formula; case; functional; remark; transition level above valence band of amorphous InGaZnO4 (+6/+4) [eV]; transition level above valence band of amorphous InGaZnO4 (+4/+2) [eV]; transition level above valence band of amorphous InGaZnO4 (+2/-1) [eV]; transition level above valence band of amorphous InGaZnO4 (+2/-2) [eV]
substitutional nitrogen (N_O) with additional fluorine near the a-SiO₂/a-InGaZnO₄ heterointerface; 1.3 Å deep in a-InGaZnO₄, measured from interface 1; DFT-HSE06; "one site in one model; the glass itself may hold the carrier; includes a wider rearrangement of the stack; an unsure charge correction; its depth differs with its charge; this method missed its lab check"; 0.99; 2.03; 2.58; 2.55